Calculated properties

With DFT (PBEsol), we obtain for YGa₂Al₃N₆ in #8 an avg. NN distance at the Y site (4 neighbors) of 2.166 angstrom.